* BeP2 (P21/c), pressurized to 2.5 GPa: TASK theoretical Eg^dir 1.442 eV
* As2S3 (P-1), uniaxially strained by +1% along [010]: rev-vdW-DF2 harmonic average of the effective mass of holes over crystal directions 1.308 m₀, E_strain 0.115 meV/atom, tension-positive uniaxial stress 0.111 GPa
* 2H-YCuO2 (P63/mmc), -4.5% biaxial strain in the (0001) plane, other dimensions held: DFT-r2SCAN electron effective mass m* 0.77 m₀
* Ni4EuSb2 (I4/mcm): DFT-PBEsol ΔHf -0.45 eV atom⁻¹
* InPt5Co4 (P4/mmm): DFT-PBEsol cell volume per atom 13.8 Å³/atom
* SnSi5CGe5 (P3m1): DFT-HSE06 electronic density of states near the Fermi level (within about 0.4 eV) 0.063 states/eV per atom
* Ga2In2NAs3 (P3m1): SevenNet-l3i5 (machine-learned potential) cell volume per atom 23.0 Å³/atom
* Sn3SiO8 (C222): DFT-PBEsol ΔHf -1.85 eV atom⁻¹
* Al6N2P3As (Cm): DFT-HSE06 theoretical Eg^dir 1.204 eV
* ZnFe5 (Cmmm): DFT-r2SCAN net magnetic moment μ 2.10 μB per atom
* Al2Fe2Y (I4/mmm): DFT-HSE06 (remark: doubtful: it relaxed to a cell whose proportions differ from the given one's by over 8%) electronic density of states near the Fermi level (within about 0.2 eV) 0.535 states/eV per atom, electron spin polarization in an energy window around EF -8.10 %, second-order elastic constant C11 109.1 GPa, second-order elastic constant C12 77.47 GPa, second-order elastic constant C13 55.55 GPa, second-order elastic constant C33 111.8 GPa
* TiCu3 (Pm-3m): DFT-HSE06 theoretical band-gap energy 0.00 eV